When VWMn2 (space group P4/mmm) is calculated with DFT-r2SCAN, the product of resistivity and electron mean free path along the least favourable axis is 9.81 ×10⁻¹⁶ Ω m² and the transport spin polarisation is 13 %. When rhodium zinc boride (Rh2Zn2B) (space group P4/mbm) is calculated with DFT-r2SCAN, the mean atoms-in-molecules (AIM) charge on Rh is -0.51 e, the mean atoms-in-molecules (AIM) charge on Zn is 0.46 e and the mean atoms-in-molecules (AIM) charge on B is 0.10 e. When Lu6O17Si4 (space group P2/c) is calculated with DFT-r2SCAN, the calculated minimum direct energy gap is 5.02 eV. We ran DFT-r2SCAN on the V-Cr compound VCr3 (space group Fm-3m) and found that its mean atoms-in-molecules (AIM) charge on V is 0.48 e and its mean atoms-in-molecules (AIM) charge on Cr is -0.16 e. When the Sc-Zr-Ir compound Sc2ZrIr3 (space group Cmmm) is calculated with DFT-r2SCAN, the product of resistivity and electron mean free path along the least favourable axis is 31.6 ×10⁻¹⁶ Ω m². When cesium barium fluoride (Cs6BaF8) (space group Fm-3m) is calculated with DFT-r2SCAN, the E(VB) − E(VB−1) is 0.00 eV. When K3MnIn3Br8 (space group R-3m) is calculated with r2SCAN with spin–orbit coupling, the MAE/V is -0.0041 MJ/m³, the magnetocrystalline anisotropy energy is -0.014 meV per magnetic atom and the net spin magnetization is 0.11 T. When the Y-Sc-Cu-Ga compound YScCuGa (space group F-43m) is calculated with DFT-r2SCAN, the Drude plasma frequency is 3.30 eV, the root-mean-square Fermi velocity is 3.80 ×10⁵ m/s and the λ × ρ_0 is 17.8 ×10⁻¹⁶ Ω m².